First-principles data

formula & case & functional & remark & initial-state contribution to the Zn 1s binding energy shift from the average over Zn atoms in the defect-free film [eV] & initial-state Zn 1s core-level shift (CLS) from the same atom's binding energy in the pristine structure [eV] \\
\hline
low-density amorphous structure of InGaZnO4 at 5.53 grams per cubic centimetre & Zn atom (bonded to 4 O; 3.73 Å from the defect) at an O vacancy (charge +2; the missing O was bonded to 2 In and 1 Ga; nearest metals In at 2.2 Å, Ga at 2.3 Å, In at 2.4 Å, In at 3.3 Å and Ga at 3.6 Å) & r²SCAN & not checked against measurements; a learned potential made the glass; without the cell's charged background, about 0.2 eV higher per unit of positive charge; with the core hole its sign may differ & 0.23 & 0.44 \\